Computed values

orthorhombic C2HfZr2 [Immm] / r²SCAN+rVV10 / density of states within about 0.2 eV of the Fermi energy: 0.420 states/eV per atom
trigonal CaLi2Pb2Y [P-3m1] / HSE12s / density of states within about 0.2 eV of the Fermi energy: 0.389 states/eV per atom
hexagonal CaIrO3 [P6322], at a pressure of 2 GPa / hybrid DFT (HSE06) / density of states within about 0.2 eV of the Fermi energy: 0.376 states/eV per atom
trigonal GaInNSb [P3m1], at a pressure of 12 GPa / hybrid DFT (HSE06) / density of states within about 0.2 eV of the Fermi energy: 0.227 states/eV per atom
hexagonal AgMnS2 [P63/mmc], with the lattice vectors of AgNiS2 / DFT-PBEsol (remark: doubtful) / density of states within about 0.2 eV of the Fermi energy: 0.390 states/eV per atom
monoclinic IrNi5 [C2/m], under uniaxial strain of -0.8% in the [001] direction / DFT-PBEsol / density of states within about 0.2 eV of the Fermi energy: 1.758 states/eV per atom / spin polarization P close to the Fermi level: -30.53 % / largest single-site spin moment (m_max): 0.551 Bohr magnetons / strain-induced change in total energy: 0.717 meV per atom / uniaxial tensile stress (negative in compression): -2.497 GPa
cubic Ir4MgSc [F-43m], under uniaxial strain of +1% in the [111] direction, other dimensions fixed / hybrid DFT (HSE06) / density of states within about 0.2 eV of the Fermi energy: 0.639 states/eV per atom / strain-induced change in total energy: 1.954 meV per atom / uniaxial tensile stress (negative in compression): 3.740 GPa
WV4 [I4/m], +2% biaxial strain in the (001) plane / hybrid DFT (HSE06) / density of states within about 0.2 eV of the Fermi energy: 1.047 states/eV per atom
trigonal S2Se2SnTa [P-3m1] / optB86b-vdW / density of states within about 0.2 eV of the Fermi energy: 0.401 states/eV per atom
cubic In7Mg [Fm-3m] / WC (remark: doubtful) / density of states within about 0.2 eV of the Fermi energy: 0.337 states/eV per atom
tetragonal AlBaCuLuO5 [P4mm] / DFT (r2SCAN) / density of states within about 0.2 eV of the Fermi energy: 0.079 states/eV per atom
orthorhombic Fe3Ni [Immm], at a pressure of 2 GPa / DFT-PBEsol (remark: doubtful) / density of states within about 0.2 eV of the Fermi energy: 1.002 states/eV per atom